Simulation summary

Compound; Space group; Case; experiment; Functional; Result
CaZn4O5; I-4; -; -; r²SCAN, averaged at 300 K; average effective mass of holes 2.708 mₑ
Li5Ca9(BO3)7F2; P1, No. 1; -; -; r²SCAN; net spin moment 0.0 μB/atom
LaAcO2Te; Cmcm, No. 63; -; -; r²SCAN, averaged at 300 K; average effective mass of holes 0.61 mₑ
anatase-type SnO2; -; -; "SnO2 (P42/mnm): cohesive energy 330 kcal/mol, or 4.77 eV per atom (atomization energy per formula unit); SnO2 (tetragonal, P42/mnm): density 6.85 g/cm³ (298 K)"; r²SCAN; "density 6.13 g/cm3; cohesive energy (E_coh) 4.76 eV atom⁻¹"
NaAlSi3O8; P-1, No. 2; -; static permittivity 5.63 (albite); HSE; total (electronic + ionic) dielectric constant 6
Na2BiCuCl6; R3, No. 146; -; -; r²SCAN; cell volume per atom 26 Å^3/atom
zircon-type ScPO4; -; gap: HSE06; -; the Bethe-Salpeter equation (on r²SCAN's bands, from HSE06's gap); first optically allowed excitonic transition energy (using the HSE06 bandgap) 5.82 eV
In7N; P-4m2, No. 115; -; -; r²SCAN+rVV10; formation energy per atom 0.0 eV atom⁻¹